DFT results

Br3Cl3NbRb (R3m)
functional: r2SCAN+rVV10
mean Bader basin volume V_Bader of Rb: 28.0 Å³
mean Bader basin volume V_Bader of Nb: 11.3 Å³
mean Bader basin volume V_Bader of Br: 36.5 Å³
mean Bader basin volume V_Bader of Cl: 32.1 Å³

Ag2BaIn4Pt (R-3m)
functional: r²SCAN
mean Bader basin volume V_Bader of Ba: 30.7 Å³
mean Bader basin volume V_Bader of Pt: 23.6 Å³
mean Bader basin volume V_Bader of Ag: 23.9 Å³
mean Bader basin volume V_Bader of In: 23.8 Å³

Bi2CaPd (Cmcm)
functional: r2SCAN+rVV10
mean Bader basin volume V_Bader of Ca: 15.1 Å³
mean Bader basin volume V_Bader of Pd: 23.1 Å³
mean Bader basin volume V_Bader of Bi: 32.2 Å³

MgPd2Zn2 (P4/mbm)
functional: r²SCAN
mean Bader basin volume V_Bader of Mg: 7.1 Å³
mean Bader basin volume V_Bader of Pd: 21.1 Å³
mean Bader basin volume V_Bader of Zn: 14.0 Å³

LaSi6Y2 (P6/mmm)
functional: r²SCAN
mean Bader basin volume V_Bader of La: 21.2 Å³
mean Bader basin volume V_Bader of Y: 16.0 Å³
mean Bader basin volume V_Bader of Si: 21.1 Å³

Ti3Ga2N (P4132)
functional: r²SCAN
mean Bader basin volume V_Bader of Ti: 10.6 Å³
mean Bader basin volume V_Bader of Ga: 18.2 Å³
mean Bader basin volume V_Bader of N: 11.7 Å³

Ni9SnV2 (P4/mmm)
functional: r²SCAN
mean Bader basin volume V_Bader of V: 9.2 Å³
mean Bader basin volume V_Bader of Ni: 11.6 Å³
mean Bader basin volume V_Bader of Sn: 14.8 Å³

C2TcU (Pnma)
functional: r²SCAN
mean Bader basin volume V_Bader of U: 15.8 Å³
mean Bader basin volume V_Bader of Tc: 12.9 Å³
mean Bader basin volume V_Bader of C: 10.2 Å³

Mg11Cu4Zn9 (Cmmm)
functional: r²SCAN
mean Bader basin volume V_Bader of Mg: 6.4 Å³
mean Bader basin volume V_Bader of Cu: 23.1 Å³
mean Bader basin volume V_Bader of Zn: 26.3 Å³

W5Mo7 (C2/m)
functional: r²SCAN
mean Bader basin volume V_Bader of W: 16.5 Å³
mean Bader basin volume V_Bader of Mo: 15.2 Å³

Br2SeSr2 (R-3m)
functional: r2SCAN+rVV10
mean Bader basin volume V_Bader of Sr: 19.6 Å³
mean Bader basin volume V_Bader of Se: 41.8 Å³
mean Bader basin volume V_Bader of Br: 43.7 Å³

EuO16V4Y3 (C222)
functional: r²SCAN
mean Bader basin volume V_Bader of Eu: 14.3 Å³
mean Bader basin volume V_Bader of Y: 12.0 Å³
mean Bader basin volume V_Bader of V: 7.4 Å³
mean Bader basin volume V_Bader of O: 15.2 Å³

Au2CaCuIn3Y2 (Amm2)
functional: r²SCAN
mean Bader basin volume V_Bader of Ca: 13.6 Å³
mean Bader basin volume V_Bader of Y: 16.1 Å³
mean Bader basin volume V_Bader of Cu: 18.4 Å³
mean Bader basin volume V_Bader of Au: 30.4 Å³
mean Bader basin volume V_Bader of In: 25.1 Å³

Ag6AlZn3 (P21/m)
functional: r²SCAN
mean Bader basin volume V_Bader of Ag: 18.2 Å³
mean Bader basin volume V_Bader of Zn: 13.5 Å³
mean Bader basin volume V_Bader of Al: 10.7 Å³

F6IrLi (R-3)
functional: r²SCAN
mean Bader basin volume V_Bader of Li: 3.0 Å³
mean Bader basin volume V_Bader of Ir: 10.8 Å³
mean Bader basin volume V_Bader of F: 14.1 Å³

Cs (I41/amd)
functional: r²SCAN
mean Bader basin volume V_Bader of Cs: 126.1 Å³

BaS (Pm-3m)
functional: r2SCAN+rVV10
mean Bader basin volume V_Bader of Ba: 25.2 Å³
mean Bader basin volume V_Bader of S: 30.2 Å³

FeSiTb (P4/nmm)
functional: r²SCAN
mean Bader basin volume V_Bader of Tb: 18.7 Å³
mean Bader basin volume V_Bader of Fe: 13.4 Å³
mean Bader basin volume V_Bader of Si: 22.7 Å³

Ca2PdRhZn (Imm2)
functional: r²SCAN
mean Bader basin volume V_Bader of Ca: 14.2 Å³
mean Bader basin volume V_Bader of Rh: 27.9 Å³
mean Bader basin volume V_Bader of Pd: 27.1 Å³
mean Bader basin volume V_Bader of Zn: 19.5 Å³

AuGa12La4 (Im-3m)
functional: r²SCAN
mean Bader basin volume V_Bader of La: 22.0 Å³
mean Bader basin volume V_Bader of Au: 26.7 Å³
mean Bader basin volume V_Bader of Ga: 20.1 Å³

Ag2LaMg3 (P6/mmm)
functional: r²SCAN
mean Bader basin volume V_Bader of La: 27.3 Å³
mean Bader basin volume V_Bader of Mg: 10.2 Å³
mean Bader basin volume V_Bader of Ag: 40.9 Å³

Mg6InBi5 (P-1)
functional: r2SCAN+rVV10
mean Bader basin volume V_Bader of Mg: 8.3 Å³
mean Bader basin volume V_Bader of In: 40.0 Å³
mean Bader basin volume V_Bader of Bi: 47.1 Å³

Hf2Ni3Zn (P4mm)
functional: r²SCAN
mean Bader basin volume V_Bader of Hf: 13.4 Å³
mean Bader basin volume V_Bader of Ni: 15.1 Å³
mean Bader basin volume V_Bader of Zn: 14.9 Å³

Sn2Sr5 (Ibam)
functional: r²SCAN
mean Bader basin volume V_Bader of Sr: 27.8 Å³
mean Bader basin volume V_Bader of Sn: 66.3 Å³

C10H14B2Cl4MnN2O4 (P-1)
functional: r2SCAN+rVV10
mean Bader basin volume V_Bader of N: 12.6 Å³
mean Bader basin volume V_Bader of H: 3.8 Å³
mean Bader basin volume V_Bader of Mn: 11.3 Å³
mean Bader basin volume V_Bader of B: 2.0 Å³
mean Bader basin volume V_Bader of C: 10.7 Å³
mean Bader basin volume V_Bader of O: 18.0 Å³

BaBiSr (P4/nmm)
functional: r2SCAN+rVV10
mean Bader basin volume V_Bader of Ba: 35.1 Å³
mean Bader basin volume V_Bader of Sr: 24.6 Å³
mean Bader basin volume V_Bader of Bi: 61.8 Å³

V5W3 (Cmmm)
functional: r²SCAN
mean Bader basin volume V_Bader of V: 11.5 Å³
mean Bader basin volume V_Bader of W: 18.9 Å³

Br5CsMnTl2 (I4/mcm)
functional: r2SCAN+U+rVV10
mean Bader basin volume V_Bader of Cs: 36.6 Å³
mean Bader basin volume V_Bader of Tl: 30.6 Å³
mean Bader basin volume V_Bader of Mn: 14.6 Å³
mean Bader basin volume V_Bader of Br: 37.5 Å³

BLaPd4 (P6/mmm)
functional: r²SCAN
mean Bader basin volume V_Bader of La: 20.8 Å³
mean Bader basin volume V_Bader of Pd: 17.8 Å³
mean Bader basin volume V_Bader of B: 7.3 Å³

CaCoN4Ta2 (Cmcm)
functional: r²SCAN
mean Bader basin volume V_Bader of Ca: 11.0 Å³
mean Bader basin volume V_Bader of Co: 9.1 Å³
mean Bader basin volume V_Bader of Ta: 10.4 Å³
mean Bader basin volume V_Bader of N: 12.0 Å³

YIr (Pnma)
functional: r²SCAN
mean Bader basin volume V_Bader of Y: 15.5 Å³
mean Bader basin volume V_Bader of Ir: 28.3 Å³

Ga2Ni3Sr (P6/mmm)
functional: r²SCAN
mean Bader basin volume V_Bader of Sr: 17.3 Å³
mean Bader basin volume V_Bader of Ni: 15.6 Å³
mean Bader basin volume V_Bader of Ga: 14.8 Å³